Calculated properties

neodymium nickel antimonide (NdNi₂Sb₂) in P4/nmm, #129, (100) surface plane
functional: the study of adsorption in HSE06 (starting from r2SCAN's structures)
H adsorption energy (HSE06): -0.75 eV
Cl adsorption energy (HSE06): -2.22 eV
ΔΔE_ads(H − Cl) from HSE06 hybrid DFT: 1.46 eV